We ran LDA on Ta2WAl (P4/mmm) (remark: without LO-TO splitting) and found that its top zone-centre optical mode is 311 cm⁻¹.

When ordered W0.5Mo0.5O3 (R3m) is calculated with PET-OMAD-S (machine-learned potential), the average volume per atom is 14 Å^3/atom.

We ran vdW-DF2 on C10O10Mn2 (C2/c) (remark: doubtful) and found that its direction-averaged hole mass mh (harmonic mean) is 9.107 m_e.

We ran GGA-PBEsol on Ir3Zn4 (R-3m) (remark: without LO-TO splitting) and found that its top zone-centre optical mode is 250 cm⁻¹.